Computed values

PBEsol gives In$_2$Mg$_5$ in C2/m ((100)-plane biaxial strain: +1%) a lattice constant a of 15.68 angstrom, a unit cell dimension b of 6.213 angstrom, a length of lattice vector c of 7.419 angstrom, a density of 3.638 g cm⁻³, an average nearest-neighbor distance ⟨d$_{NN}$⟩ of 2.960 angstrom and a min. Mg–1NN distance of 2.939 angstrom.

PBE predicts that Li2MgO8P2Sr in P-3 has a minimum optical phonon frequency ω$_{min}$ at the Γ point (imaginary modes negative) of 90.36 cm^-1.

PBEsol predicts that rock-salt BaSe in Fm-3m has a ⟨ε$_∞$⟩ of 5.497, a direction-averaged n(0) of 2.345 and a birefringence Δn (n$_e$ − n$_o$) of 0.000. When BaSe (Fm-3m) is measured, the electronic permittivity is 4.97 (rock-salt) and the refractive index is 2.268 (B1, at 589 nm).

PET-MAD-S 1.6 (machine-learned potential) predicts that NbWMoSi6 in Fmm2 (-2.4% biaxial strain in the (001) plane) has an elastic strain energy of 25.59 meV/atom and an average of the two in-plane principal stresses (tension taken as positive) of -13.36 GPa.